{"formula": "monoclinic CaMoSiO5", "sg": "C2/c, no. 15", "xc": "r²SCAN+U", "calculated E_gap [eV]": 0.92}
{"formula": "trigonal MnIr3Al2", "sg": "P-3m1, no. 164", "xc": "DFT (r2SCAN)", "calculated E_gap [eV]": 0.00}
{"formula": "monoclinic ordered FeSe0.5S1.5", "sg": "Pm, no. 6", "xc": "hybrid DFT (HSE06)", "calculated E_gap [eV]": 1.90}
{"formula": "monoclinic Al2O3", "sg": "C2/c, no. 15", "xc": "hybrid DFT (HSE06)", "calculated E_gap [eV]": 6.80, "observed": "Al2O3 (α, R-3c): band gap 8.8 eV (direct)"}
{"formula": "cubic Cu3I4", "sg": "P-43m, no. 215", "xc": "r²SCAN+rVV10", "calculated E_gap [eV]": 0.00}
{"formula": "Ba2MnZrS5", "sg": "Cmc21", "xc": "hybrid DFT (HSE06)", "calculated E_gap [eV]": 1.67}
{"formula": "cubic Fr2BiInI6", "sg": "Fm-3m, no. 225", "xc": "r²SCAN+rVV10", "calculated E_gap [eV]": 0.28}
{"formula": "monoclinic Rb2Cd2O3", "sg": "P21/c, no. 14", "xc": "hybrid DFT (HSE06)", "calculated E_gap [eV]": 1.95}
{"formula": "ThCr2Si2-type SmCo2Si2", "xc": "DFT (r2SCAN)", "remark": "4f levels left out", "calculated E_gap [eV]": 0.00}
{"formula": "CsCdH", "sg": "Cmcm", "xc": "r²SCAN+rVV10", "calculated E_gap [eV]": 0.00}
{"formula": "Na2CdSnS4", "sg": "I-4", "xc": "GW (G₀W₀@r²SCAN)", "calculated E_gap [eV]": 3.60}
{"formula": "Ag3F4", "sg": "I4/mmm", "xc": "hybrid DFT (HSE06)", "calculated E_gap [eV]": 0.00}